Within r²SCAN, S substituting for As (site 4 of 8) in In3Ga2Al3As8 (Cm) (1 in 24) (remark: doubtful) is found to have a ΔE_sub of 0.37 eV.